Simulation summary

bond-breaking step (CH$_3$)$_3$CNH$_2$* → CH$_3$C(CH$_2$)(CH$_3$)NH$_2$* + hydrogen adatom on molybdenum (110) with a preadsorbed NH density of 10.7 nm⁻², 1.12 nm² cell; harmonic transition-state theory on optB88-vdW//rev-vdW-DF2 (remark: the same calculation in rev-vdW-DF2 missed its lab check on clean surfaces' barriers; may be too fast, as any rise to the separated fragments isn't counted); log10 of the forward rate constant in s⁻¹ (200 °C) -0.6; log10 of the forward rate constant in s⁻¹ (300 °C) 1.6; log10 of the forward rate constant in s⁻¹ (400 °C) 3.1; log10 of the reaction probability per collision from the gas (300 °C, if the layer doesn't block it) -9.9
BHF(a) → BH(a) + F(a) on the Ir(100) facet; harmonic transition-state theory on rev-vdW-DF2 (remark: this method missed its lab check on barriers); log10 of the forward rate constant in s⁻¹ (200 °C) 4.2; log10 of the forward rate constant in s⁻¹ (300 °C) 5.5; log10 of the forward rate constant in s⁻¹ (400 °C) 6.5; log10 of the backward rate constant in s⁻¹ (300 °C, per site at unit coverages) 5.9
CHOH(a) → HCO(a) + H(a) on the Rh(100) facet; harmonic transition-state theory on optB88-vdW//rev-vdW-DF2 (remark: the same calculation in rev-vdW-DF2 missed its lab check on barriers; further bonds break past the saddle); log10 of the forward rate constant in s⁻¹ (200 °C) 9.1; log10 of the forward rate constant in s⁻¹ (300 °C) 9.8; log10 of the forward rate constant in s⁻¹ (400 °C) 10.3; log10 of the backward rate constant in s⁻¹ (300 °C, per site at unit coverages) 3.3